r2SCAN meta-GGA run on monoclinic SrYGaTe4 (space group #13) finished: ΔE_f = -1.25 eV atom⁻¹